Crystal  Symmetry  System  Theory  Result
WNiSi  Pnma  (001) surface, 10.4 Å film  BEEF-vdW  electronic density of states near the Fermi level (within about 0.2 eV) 0.602 states/eV per atom
rutile VO$_{2}$(110)  P4$_{2}$/mnm, No. 136  6.4 Å slab  r²SCAN  electronic density of states near the Fermi level (within about 0.2 eV) 0.159 states/eV per atom; spin polarization near E$_{F}$ 100 %; largest on-site spin moment 0.905 Bohr magnetons